Simulation summary

Compound  Space group  System  Method  Remark  Result
Si8TiW3  P4/mmm  -  optB88-vdW  -  density of states within about 0.4 eV of the Fermi level 0.227 states/eV per atom
BrCl2OTa  C2/m  -  r2SCAN+D3(BJ)  without LO-TO splitting  highest zone-center phonon frequency 465 cm-1
Al3As2N  I-4m2  +0.75% uniaxial strain along [110]  PBEsol  -  computed smallest direct gap 0.253 eV
Br6Cs2MnPb  P-3m1  -  r2SCAN+rVV10  -  volume 35.8 Å³/atom
Ba4Hf3O12Ti  Amm2  -  PBEsol  -  shear modulus (Hill average) 99.34 GPa; Young's modulus (Hill average) 246.1 GPa; Poisson's ratio (Hill average) 0.238; longitudinal speed of sound in a polycrystal 6.075 km/s; transverse speed of sound in a polycrystal 3.560 km/s
AlIr2Mn  Fm-3m  on the lattice of MnCo2Al  PBEsol  -  computed band gap 0.00 eV
Mg3ZnO4  C2/m  -  PBEsol  without LO-TO splitting  highest zone-center phonon frequency 550 cm-1
CaFeMnP2  I-4m2  -  HSE06  -  formation energy -0.20 eV/atom
Sc2ZrN  Immm  -  HSE06  -  volume 18.3 Å³/atom
Ir2Ti  Cmmm  -  HSE06  -  formation energy -0.93 eV/atom
SSeZn2  P3m1  -  MACE-MPA-0+D3(BJ) (machine-learned potential)  -  volume 21.2 Å³/atom
CdO6TeZn2  R3  -  r2SCAN+D4  -  static dielectric constant 14.5